First-principles data

Task: estimate the PBE0-D3(BJ) result for the gas-phase reaction Sn(SiMe3)4 → Sn(SiMe3)3 + SiMe3.
Answer: Sn-Si bond distance to the departing ligand in the reactant complex 2.567 angstrom, sum of Wiberg-Mayer bond orders to the leaving ligand 0.92, reciprocal of the compliance constant of the bond that breaks 132 N/m, total Bader charge of the departing ligand in the reactant complex 0.00 e and unrelaxed electronic dissociation energy 284 kJ/mol

Task: estimate the PBE0-D3(BJ) result for the gas-phase reaction Sn(SiH3)4 → Sn(SiH3)3 + SiH3.
Answer: Sn-Si bond distance to the departing ligand in the reactant complex 2.565 angstrom, sum of Wiberg-Mayer bond orders to the leaving ligand 0.97, reciprocal of the compliance constant of the bond that breaks 133 N/m, total Bader charge of the departing ligand in the reactant complex -0.04 e and unrelaxed electronic dissociation energy 272 kJ/mol

Q: What does PBE0-D3(BJ) give for the gas-phase reaction SnMe3(SiCl3) → SnMe3 + SiCl3?
A: The Sn-Si bond distance to the departing ligand in the reactant complex is 2.573 angstrom, the sum of Wiberg-Mayer bond orders to the leaving ligand is 0.84, the reciprocal of the compliance constant of the bond that breaks is 133 N/m, the total Bader charge of the departing ligand in the reactant complex is -0.31 e and the unrelaxed electronic dissociation energy is 298 kJ/mol.